First-principles data

Task: estimate the r²SCAN+rVV10 result for C18H16N2S2 (space group P21/c).
Answer: closest C–H contact distance 1.08 Å, closest C–N contact distance 1.34 Å, closest C–C contact distance 1.39 Å and closest C–S contact distance 1.75 Å

Task: estimate the r²SCAN+U result for NbMnCd2O6 (space group C2/m, monoclinic).
Answer: closest Mn–O contact distance 1.93 Å, closest Nb–O contact distance 1.96 Å and closest Cd–O contact distance 2.15 Å

Q: What does DFT (r2SCAN) give for GaBaN (space group Cm, monoclinic)?
A: The closest N–N contact distance is 1.24 Å, the closest Ga–Ga contact distance is 2.50 Å and the closest Ba–N contact distance is 2.73 Å.

Q: What does r²SCAN+rVV10 give for FeDy6Sb2 (space group P-62m, hexagonal)?
A: The closest Dy–Fe contact distance is 2.83 Å and the closest Dy–Sb contact distance is 3.19 Å.

Q: What does DFT (r2SCAN) give for PtMg6 (space group Cmcm, orthorhombic)?
A: The closest Mg–Pt contact distance is 2.69 Å.

Task: estimate the DFT (r2SCAN) result for Ca4In5Ga2 (space group P2/m).
Answer: closest Ga–Ga contact distance 2.58 Å, closest In–Ga contact distance 2.92 Å, closest In–In contact distance 2.97 Å and closest Ca–Ga contact distance 3.11 Å

Task: estimate the DFT (r2SCAN) result for InAu10Ba (space group Pmmm, orthorhombic).
Answer: closest Au–Au contact distance 2.75 Å, closest Au–In contact distance 2.89 Å and closest Ba–Au contact distance 3.36 Å

Task: estimate the DFT (r2SCAN) result for Ag4MgAs2 (space group R-3m, rhombohedral).
Answer: closest Ag–As contact distance 2.71 Å and closest Mg–As contact distance 2.97 Å

Q: What does DFT (r2SCAN) give for Ta5GaGe2 (space group I4/mcm)?
A: The closest Ge–Ge contact distance is 2.54 Å, the closest Ta–Ge contact distance is 2.58 Å and the closest Ta–Ga contact distance is 2.75 Å.

Q: What does DFT (r2SCAN) give for NaSc2S3 (space group P63/mmc)?
A: The closest Sc–S contact distance is 2.57 Å and the closest Na–S contact distance is 2.87 Å.

Q: What does DFT (r2SCAN) give for TiZr3Sc3N8 (space group R-3m, rhombohedral)?
A: The closest Ti–N contact distance is 2.09 Å, the closest Zr–N contact distance is 2.23 Å and the closest Sc–N contact distance is 2.24 Å.

Q: What does r²SCAN+U+rVV10 give for Co2CeCsCl8 (space group R-3, rhombohedral)?
A: The closest Co–Cl contact distance is 2.20 Å, the closest Ce–Cl contact distance is 2.77 Å and the closest Cs–Cl contact distance is 3.68 Å.